At the r²SCAN level, Pd4Pt3In (C2/m) shows an incompressibility of 202 GPa. At the r²SCAN level, the (151) facet of MoGaAl (Cmcm) shows a surface energy γ of 2.03 J/m2. According to r²SCAN, Zr2As2O9 (Cmcm) has a density of 4.27 g/cc, a decomposition energy ΔE_d (compound minus competing phases) of 136 meV/atom and a cohesive energy E_c of 5.57 eV per atom. At the HSE06 level, Sr7ZnMn16F48 (P3) (remark: the magnetic order is undecided) shows a magnetization M of 0.97 Bohr magnetons per atom.